Computed values

| Crystal | Space group | Case | Theory | Net moment [μB/atom] |
|---|---|---|---|---|
| Co1 Mn1 | Pm-3m | (110) biaxial strain, ε = +1.2% | optB88-vdW | 2.02 |